Calculated properties

Compound  System  Method  Remark  q(E_F = E_VBM), a-La₂O₃ [e]  q(E_F = E_CBM), a-La₂O₃ [e]
an O vacancy near the interface of amorphous La2O3 on amorphous SiO2  4.4 Å into the amorphous SiO2 from interface 1, at a site bonded to 2 Si  TASK  one site in one model; shallow levels aren't counted; includes a wider rearrangement of the stack  2  0.00